DFT results

## Y2RhSi3 (space group P63/mmc), r²SCAN geometry
r2SCAN results
ballistic conductance per unit area across the (0001) plane: 0.265 ×10¹⁵ S/m²
ballistic conductance per unit area across the (10-10) plane: 0.227 ×10¹⁵ S/m²
ballistic conductance per unit area across the (11-20) plane: 0.225 ×10¹⁵ S/m²
ballistic conductance per unit area across the (10-11) plane: 0.253 ×10¹⁵ S/m²

## orthorhombic tungsten monophosphide, r2SCAN-relaxed structure, b < a < c
r2SCAN results
ballistic conductance per unit area across the (001) plane: 0.318 ×10¹⁵ S/m²
ballistic conductance per unit area across the (100) plane: 0.511 ×10¹⁵ S/m²
ballistic conductance per unit area across the (010) plane: 0.444 ×10¹⁵ S/m²
ballistic conductance per unit area across the (110) plane: 0.467 ×10¹⁵ S/m²
ballistic conductance per unit area across the (101) plane: 0.441 ×10¹⁵ S/m²
ballistic conductance per unit area across the (011) plane: 0.432 ×10¹⁵ S/m²

## YGa2 (space group P6/mmm), r2SCAN structure
HSE06 results
remark: the lattice has imaginary phonons at 295 K in one or more functionals
ballistic conductance per unit area across the (0001) plane: 0.413 ×10¹⁵ S/m²
ballistic conductance per unit area across the (10-10) plane: 0.497 ×10¹⁵ S/m²
ballistic conductance per unit area across the (11-20) plane: 0.496 ×10¹⁵ S/m²
ballistic conductance per unit area across the (10-11) plane: 0.482 ×10¹⁵ S/m²

## Hf2Ga3 (space group Fdd2), r2SCAN structure, axes c < a < b
r2SCAN results
ballistic conductance per unit area across the (111) plane: 0.451 ×10¹⁵ S/m²

## TlSr2CaCu2O7 (space group P4/mmm), r2SCAN structure
LAK results
ballistic conductance per unit area across the (001) plane: 0.0243 ×10¹⁵ S/m²
ballistic conductance per unit area across the (100) plane: 0.250 ×10¹⁵ S/m²
ballistic conductance per unit area across the (110) plane: 0.241 ×10¹⁵ S/m²
ballistic conductance per unit area across the (101) plane: 0.240 ×10¹⁵ S/m²
ballistic conductance per unit area across the (111) plane: 0.236 ×10¹⁵ S/m²

## Zr5AlPb3 (space group P63/mcm), r²SCAN geometry
LAK results
ballistic conductance per unit area across the (0001) plane: 0.461 ×10¹⁵ S/m²
ballistic conductance per unit area across the (10-10) plane: 0.228 ×10¹⁵ S/m²
ballistic conductance per unit area across the (11-20) plane: 0.229 ×10¹⁵ S/m²
ballistic conductance per unit area across the (10-11) plane: 0.400 ×10¹⁵ S/m²

## CsCl-type ScAg, r²SCAN geometry
r2SCAN results
ballistic conductance per unit area across the (001) plane: 0.681 ×10¹⁵ S/m²
ballistic conductance per unit area across the (110) plane: 0.767 ×10¹⁵ S/m²
ballistic conductance per unit area across the (111) plane: 0.809 ×10¹⁵ S/m²

## klockmannite cupric selenide, r²SCAN geometry
HSE06 results
ballistic conductance per unit area across the (0001) plane: 0.140 ×10¹⁵ S/m²
ballistic conductance per unit area across the (10-10) plane: 0.370 ×10¹⁵ S/m²
ballistic conductance per unit area across the (11-20) plane: 0.375 ×10¹⁵ S/m²
ballistic conductance per unit area across the (10-11) plane: 0.364 ×10¹⁵ S/m²

## NaAuSn (space group Pnma), r2SCAN-relaxed structure, b < a < c
LAK results
ballistic conductance per unit area across the (001) plane: 0.299 ×10¹⁵ S/m²
ballistic conductance per unit area across the (100) plane: 0.224 ×10¹⁵ S/m²
ballistic conductance per unit area across the (010) plane: 0.340 ×10¹⁵ S/m²
ballistic conductance per unit area across the (110) plane: 0.310 ×10¹⁵ S/m²
ballistic conductance per unit area across the (101) plane: 0.276 ×10¹⁵ S/m²
ballistic conductance per unit area across the (011) plane: 0.337 ×10¹⁵ S/m²

## Y2Ni3Si5 (space group Ibam), r2SCAN structure, axes c < a < b
HSE06 results
ballistic conductance per unit area across the (111) plane: 0.341 ×10¹⁵ S/m²

## Ba3Ge5 (space group Cmcm), r2SCAN-relaxed structure, b < a < c
r2SCAN results
ballistic conductance per unit area across the (001) plane: 0.214 ×10¹⁵ S/m²
ballistic conductance per unit area across the (100) plane: 0.185 ×10¹⁵ S/m²
ballistic conductance per unit area across the (010) plane: 0.183 ×10¹⁵ S/m²
ballistic conductance per unit area across the (110) plane: 0.199 ×10¹⁵ S/m²
ballistic conductance per unit area across the (101) plane: 0.210 ×10¹⁵ S/m²
ballistic conductance per unit area across the (011) plane: 0.209 ×10¹⁵ S/m²

## NaSn5 (space group P-421m), r²SCAN geometry
r2SCAN with spin–orbit coupling results
ballistic conductance per unit area across the (001) plane: 0.0336 ×10¹⁵ S/m²
ballistic conductance per unit area across the (100) plane: 0.271 ×10¹⁵ S/m²
ballistic conductance per unit area across the (110) plane: 0.319 ×10¹⁵ S/m²
ballistic conductance per unit area across the (101) plane: 0.225 ×10¹⁵ S/m²
ballistic conductance per unit area across the (111) plane: 0.288 ×10¹⁵ S/m²

## Sc3RhC4 (space group Immm), structure optimized with r2SCAN, axes chosen so that c > b > a
r2SCAN with spin–orbit coupling results
remark: the lattice has imaginary phonons at 295 K in one or more functionals
ballistic conductance per unit area across the (111) plane: 0.486 ×10¹⁵ S/m²

## antiperovskite La3PbC, r²SCAN geometry
r2SCAN results
ballistic conductance per unit area across the (001) plane: 0.293 ×10¹⁵ S/m²
ballistic conductance per unit area across the (110) plane: 0.300 ×10¹⁵ S/m²
ballistic conductance per unit area across the (111) plane: 0.306 ×10¹⁵ S/m²

## LuAuIn (space group P-62m), r²SCAN geometry
PBEsol results
ballistic conductance per unit area across the (0001) plane: 0.500 ×10¹⁵ S/m²
ballistic conductance per unit area across the (10-10) plane: 0.156 ×10¹⁵ S/m²
ballistic conductance per unit area across the (11-20) plane: 0.152 ×10¹⁵ S/m²
ballistic conductance per unit area across the (10-11) plane: 0.459 ×10¹⁵ S/m²

## YAu (space group Cmcm), geometry optimized at the r²SCAN level, axis convention a < c < b
LAK results
ballistic conductance per unit area across the (001) plane: 0.475 ×10¹⁵ S/m²
ballistic conductance per unit area across the (100) plane: 0.472 ×10¹⁵ S/m²
ballistic conductance per unit area across the (010) plane: 0.425 ×10¹⁵ S/m²
ballistic conductance per unit area across the (110) plane: 0.489 ×10¹⁵ S/m²
ballistic conductance per unit area across the (101) plane: 0.516 ×10¹⁵ S/m²
ballistic conductance per unit area across the (011) plane: 0.468 ×10¹⁵ S/m²

## Li2RhGa (space group F-43m), r2SCAN structure
PBEsol results
ballistic conductance per unit area across the (001) plane: 0.809 ×10¹⁵ S/m²
ballistic conductance per unit area across the (110) plane: 0.766 ×10¹⁵ S/m²
ballistic conductance per unit area across the (111) plane: 0.766 ×10¹⁵ S/m²

## K3Au5Pb (space group Imma), geometry optimized at the r²SCAN level, axis convention a < c < b
r2SCAN results
ballistic conductance per unit area across the (111) plane: 0.208 ×10¹⁵ S/m²

## Pd2In3 (space group P-3m1)
RPBE results
remark: not checked against measurements
ballistic conductance per unit area across the (0001) plane: 0.393 ×10¹⁵ S/m²
ballistic conductance per unit area across the (10-10) plane: 0.515 ×10¹⁵ S/m²
ballistic conductance per unit area across the (11-20) plane: 0.503 ×10¹⁵ S/m²
ballistic conductance per unit area across the (10-11) plane: 0.494 ×10¹⁵ S/m²
orientation-averaged ballistic conductance per unit area: 0.485 ×10¹⁵ S/m²

## Sc9Ni5Ge8 (space group Immm), structure optimized with r2SCAN, axes chosen so that c > b > a
r2SCAN with spin–orbit coupling results
ballistic conductance per unit area across the (111) plane: 0.391 ×10¹⁵ S/m²

## half-Heusler MgAuSn (space group F-43m), r2SCAN structure
PBEsol results
ballistic conductance per unit area across the (001) plane: 0.614 ×10¹⁵ S/m²
ballistic conductance per unit area across the (110) plane: 0.608 ×10¹⁵ S/m²
ballistic conductance per unit area across the (111) plane: 0.631 ×10¹⁵ S/m²

## ZrCuGe (space group Pnma), r2SCAN-relaxed structure, b < a < c
r2SCAN with spin–orbit coupling results
ballistic conductance per unit area across the (111) plane: 0.358 ×10¹⁵ S/m²

## Li2PdAl (space group F-43m)
LAK results
remark: not checked against measurements
ballistic conductance per unit area across the (001) plane: 0.940 ×10¹⁵ S/m²
ballistic conductance per unit area across the (110) plane: 0.893 ×10¹⁵ S/m²
ballistic conductance per unit area across the (111) plane: 0.912 ×10¹⁵ S/m²
orientation-averaged ballistic conductance per unit area: 0.914 ×10¹⁵ S/m²

## TaNiP2 (space group Pnma), r2SCAN-relaxed structure, b < a < c
LAK results
ballistic conductance per unit area across the (111) plane: 0.303 ×10¹⁵ S/m²

## dihafnium sulfide (space group P63/mmc), r²SCAN geometry
LAK results
ballistic conductance per unit area across the (0001) plane: 0.250 ×10¹⁵ S/m²
ballistic conductance per unit area across the (10-10) plane: 0.296 ×10¹⁵ S/m²
ballistic conductance per unit area across the (11-20) plane: 0.299 ×10¹⁵ S/m²
ballistic conductance per unit area across the (10-11) plane: 0.298 ×10¹⁵ S/m²

## L11 PtCu (space group R-3m)
HSE06 results
remark: not checked against measurements
ballistic conductance per unit area across the (0001) plane: 0.484 ×10¹⁵ S/m²
ballistic conductance per unit area across the (10-10) plane: 0.983 ×10¹⁵ S/m²
ballistic conductance per unit area across the (11-20) plane: 1.02 ×10¹⁵ S/m²
ballistic conductance per unit area across the (10-11) plane: 0.985 ×10¹⁵ S/m²
orientation-averaged ballistic conductance per unit area: 0.890 ×10¹⁵ S/m²

## Mo2Ni6P3 (space group Pmmn), geometry optimized at the r²SCAN level, axis convention a < c < b
PBEsol results
ballistic conductance per unit area across the (001) plane: 0.321 ×10¹⁵ S/m²
ballistic conductance per unit area across the (100) plane: 0.406 ×10¹⁵ S/m²
ballistic conductance per unit area across the (010) plane: 0.289 ×10¹⁵ S/m²
ballistic conductance per unit area across the (110) plane: 0.400 ×10¹⁵ S/m²
ballistic conductance per unit area across the (101) plane: 0.392 ×10¹⁵ S/m²
ballistic conductance per unit area across the (011) plane: 0.321 ×10¹⁵ S/m²

## alpha-tungsten silicide, r²SCAN geometry
r2SCAN with spin–orbit coupling results
ballistic conductance per unit area across the (001) plane: 0.133 ×10¹⁵ S/m²
ballistic conductance per unit area across the (100) plane: 0.125 ×10¹⁵ S/m²
ballistic conductance per unit area across the (110) plane: 0.127 ×10¹⁵ S/m²
ballistic conductance per unit area across the (101) plane: 0.141 ×10¹⁵ S/m²
ballistic conductance per unit area across the (111) plane: 0.135 ×10¹⁵ S/m²

## Hf2PbC (space group P63/mmc)
r2SCAN results
remark: not checked against measurements
ballistic conductance per unit area across the (0001) plane: 0.266 ×10¹⁵ S/m²
ballistic conductance per unit area across the (10-10) plane: 0.665 ×10¹⁵ S/m²
ballistic conductance per unit area across the (11-20) plane: 0.669 ×10¹⁵ S/m²
ballistic conductance per unit area across the (10-11) plane: 0.659 ×10¹⁵ S/m²
orientation-averaged ballistic conductance per unit area: 0.567 ×10¹⁵ S/m²

## Ta3B4 (space group Immm), structure optimized with r2SCAN, axes chosen so that c > b > a
HSE06 results
ballistic conductance per unit area across the (111) plane: 0.712 ×10¹⁵ S/m²

## BaGe3 (space group P63/mmc), r²SCAN geometry
HSE06 results
ballistic conductance per unit area across the (0001) plane: 0.665 ×10¹⁵ S/m²
ballistic conductance per unit area across the (10-10) plane: 0.184 ×10¹⁵ S/m²
ballistic conductance per unit area across the (11-20) plane: 0.191 ×10¹⁵ S/m²
ballistic conductance per unit area across the (10-11) plane: 0.553 ×10¹⁵ S/m²

## PtHg4 (space group Im-3m), r2SCAN structure
PBEsol results
ballistic conductance per unit area across the (001) plane: 0.223 ×10¹⁵ S/m²
ballistic conductance per unit area across the (110) plane: 0.226 ×10¹⁵ S/m²
ballistic conductance per unit area across the (111) plane: 0.236 ×10¹⁵ S/m²